First-principles data

BaAgIn₂ in R3m
functional: DFT (r2SCAN)
plasma energy ħω_p: 4.21 eV
square root of the mean-square Fermi velocity: 7.01 ×10⁵ m/s
resistivity–mean free path product (ρλ): 21.1 ×10⁻¹⁶ Ω m²
min. plasma freq.: 3.11 eV
largest principal plasma frequency: 4.66 eV
best-axis ρλ: 18.6 ×10⁻¹⁶ Ω m²